Simulation summary

Task: estimate the r²SCAN result for Sc<sub>5</sub>Ag<sub>4</sub>Zn(101) surface (space group P4/mmm) (13.2 Å slab).
Answer: E<sub>vac</sub> − E<sub>F</sub> 3.47 eV

Q: What does DD-r2SCANH give for the neutral Se<sub>i</sub> defect in Cd<sub>4</sub>Se<sub>3</sub>Te (space group Amm2) (32-site supercell)?
A: The calculated largest spacing between adjacent energy levels near the Fermi level is 1.726 eV and the calculated occupied-unoccupied gap is 1.726 eV.

Task: estimate the PBEsol result for the Ag<sub>Fe</sub> defect in Rb<sub>2</sub>FeSe<sub>2</sub>O<sub>6</sub> (space group R-3m) (substituted fraction x = 1/4).
Answer: total spin magnetic moment of the cell 13 Bohr magnetons and max. atomic spin moment m<sub>s</sub> 3.659 Bohr magnetons

Q: What does r²SCAN give for the (100) surface of Ta2InSe2S2 (space group Imm2) (8.5 Å film)?
A: The surface formation energy is 0.95 J/m².

Task: estimate the PBEsol result for NbRh<sub>4</sub>Al<sub>5</sub>(110) surface (space group P4/mmm) (4.2 Å slab).
Answer: calculated band gap E<sub>g</sub> 0.00 eV

Q: What does PBEsol give for Ni<sub>2</sub>Zr<sub>2</sub>Ge<sub>3</sub>(110) surface (space group Cmcm) (7.6 Å slab)?
A: The E<sub>vac</sub> − E<sub>F</sub> is 3.66 eV.

Q: What does r²SCAN give for a neutral Pt-on-Ti antisite (14-fold site) in Ti6PtSn2 (space group P-62m) (27-atom cell)?
A: The largest displacement magnitude among host-lattice atoms is 0.102 angstrom.

Task: estimate the HSE06 result for Mn<sub>3</sub>Ga(10-10) surface (space group P6<sub>3</sub>/mmc) (8.8 Å slab) (remark: not the ground state; doubtful: the cells may be in different spin or electronic states, so their differences needn't come from the stated change).
Answer: magnetic moment per atom 2.69 μB per atom

Task: estimate the r²SCAN result for the Ga<sub>Cd</sub> defect in Pb<sub>5</sub>CdS<sub>6</sub> (space group P-3m1) (substituted fraction x = 1/4).
Answer: unit cell dimension a 4.154 angstrom, unit cell dimension c 20.40 angstrom, ⟨d<sub>NN</sub>⟩ (dopant site, 6-fold coordination) 2.769 angstrom and ΔV/V (per-atom volumes) -0.334 %

Task: estimate the r²SCAN result for a neutral Mg vacancy in BaMg2AgIn (space group I4mm) (45-atom cell).
Answer: electronic density of states near the Fermi level (within about 0.4 eV) 0.665 states/eV per atom

Q: What does r2SCAN+D4 give for the Zn<sub>Na</sub> defect (site 2 of 2) in KNa<sub>2</sub>BiBr<sub>6</sub> (space group R3) (substituted fraction x = 1/6)?
A: The calculated largest spacing between adjacent energy levels near the Fermi level is 2.666 eV and the calculated occupied-unoccupied gap is 0.518 eV.

Task: estimate the r2SCAN+D3(BJ) result for VPt3S3Se5 (space group Cm).
Answer: formation energy from the elements -0.54 eV per atom

Q: What does HSEsol give for MnB<sub>3</sub> (space group C2/m)?
A: The electronic density of states near the Fermi level (within about 0.4 eV) is 0.121 states/eV per atom, the spin polarisation of the electronic states near the Fermi level is 3.71 % and the max. atomic spin moment m<sub>s</sub> is 1.941 Bohr magnetons.

Q: What does HSE06 give for CuMn<sub>4</sub>GaSe<sub>8</sub> (space group I-4m2)?
A: The electronic density of states near the Fermi level (within about 0.4 eV) is 0.269 states/eV per atom, the spin polarisation of the electronic states near the Fermi level is 96.67 % and the max. atomic spin moment m<sub>s</sub> is 4.133 Bohr magnetons.

Task: estimate the WC result for the neutral Vac<sub>Au</sub> defect in AuAlS<sub>2</sub> (space group R-3m) (pure-element reservoirs, 64-atom supercell) (remark: doubtful: it includes the strain energy of another functional's geometry).
Answer: formation energy E<sub>f</sub> 0.98 eV

Task: estimate the HSE06+D3(BJ) result for the neutral Vac<sub>Se</sub> defect in TaMo<sub>3</sub>S<sub>7</sub>Se (space group P3m1) (pure-element reservoirs, 48-atom supercell) (remark: doubtful: it includes the strain energy of another functional's geometry).
Answer: formation energy E<sub>f</sub> 3.56 eV